compound	space group	case	theory	remark	result	observed
B20 CoGe	P213	at 5 GPa	SevenNet-0 (machine-learned potential)	-	min. optical phonon freq. at Γ (imag. as negative) 107.7 1/cm	-
ordered InP0.5As0.5	P-4m2	+2% biaxial strain in the (110) plane	PBE	-	volume 28.5 Å3/atom	-
Ni4TiPbO8	F-43m	on the lattice of Ni4TiGeO8	r2SCAN	-	highest spin magnetic moment among all atomic sites 1.596 Bohr magnetons	-
WC-type MoP	-	-	RPBE	-	average DOS within approximately ±0.2 eV of the Fermi level 0.415 states/eV per atom; ⟨vF⟩ 5.884 10⁵ m/s	-
Al8C3N4	R-3m	at 2.5 GPa	PBEsol	-	average DOS within approximately ±0.4 eV of the Fermi level 0.093 states/eV per atom	-
Cd1 Mg1 S1 Se1	P3m1	-	PBEsol	-	harmonic mean of the directional hole effective masses 0.361 m₀; Hill shear modulus 15.85 GPa; Hill Young's modulus EH 43.28 GPa; elastic stiffness constant C11 77.24 GPa; elastic stiffness constant C12 46.13 GPa	-
Ag1 B1 Ge1	P6_3/mmc	-	PBEsol	-	average DOS within approximately ±0.2 eV of the Fermi level 0.149 states/eV per atom	-
Al2 Cu1	I4/mmm	at 9 GPa	EAM (force field)	without LO-TO splitting	maximum zone-center phonon frequency (no LO-TO splitting) 356 1/cm	-
Ba1 Eu1 O6 V2	P4/mmm	-	PET-OMat-S (machine-learned potential)	-	Hill shear modulus 38.35 GPa; Hill Young's modulus EH 106.4 GPa; elastic stiffness constant C11 234.3 GPa; elastic stiffness constant C12 89.18 GPa; elastic stiffness constant C13 133.7 GPa; elastic stiffness constant C33 236.2 GPa	-
Hf2 Mo1 N4 Si1	P4mm	-	PET-OMat-S (machine-learned potential)	-	volume 10.9 Å3/atom	-
N2 S1 Zr2	P-3m1	+1.2% biaxial strain in the (11-20) plane	PET-OMat-S+D3(BJ) (machine-learned potential)	-	min. optical phonon freq. at Γ (imag. as negative) 153.4 1/cm	-
Al1 C4 Si1 Ta6	P-6m2	-	MACE-MPA-0 (machine-learned potential)	-	compression modulus 264 GPa	-
In2SiGeO7	Cm	-	MACE-MPA-0+D3(BJ) (machine-learned potential)	-	volume 12.7 Å3/atom	-
ordered ZnS0.5Se0.5	P3m1	at 0.5 GPa	PET-OMat-S (machine-learned potential)	-	volume 21.7 Å3/atom	-
As1 Ga1 In1 P1	R3m	+0.75% biaxial strain in the (0001) plane	PBE	-	min. optical phonon freq. at Γ (imag. as negative) 55.70 1/cm	-
Ba2 Cu1 Hg1 O4	P4/mmm	+1.6% biaxial strain in the (100) plane	optB88-vdW	-	average DOS within approximately ±0.2 eV of the Fermi level 0.089 states/eV per atom	-
Mo2 Nb1 Pt1 S8	P-6m2	-	rVV10	doubtful: it includes the strain energy of another functional's geometry	heat of formation -0.69 eV/atom	-
HfZrO4	Pc	+3% biaxial strain in the (001) plane	PBE	doubtful	average electron effective mass 1.78 m₀	-
K1 Nb1 O3	P4mm	+2.4% uniaxial strain along [100]	PBEsol	-	min. optical phonon freq. at Γ (imag. as negative) -258.4 1/cm; average electronic part of the relative permittivity 5.979; mean long-wavelength refractive index 2.445	unstrained K1 Nb1 O3 (Amm2): electronic permittivity = 4.69, refractive index = 2.3
Cu1 Fe2 Ni5	Pmmm	-	PBE	-	net magnetic moment μ 1.12 μB per atom	-
Hf3 Mo1 N4	Imm2	-	PBEsol	-	average DOS within approximately ±0.2 eV of the Fermi level 0.352 states/eV per atom	-
Al1 In1 P1 Sb1	R3m	-	PBEsol	-	average DOS within approximately ±0.2 eV of the Fermi level 0.079 states/eV per atom	-
ordered InSb0.875As0.125	Fmm2	-	PBEsol	-	heat of formation -0.09 eV/atom	-
Ba2 I2 S1	Ibam	-	MACE-MPA-0+D3(BJ) (machine-learned potential)	-	volume 43.5 Å3/atom	-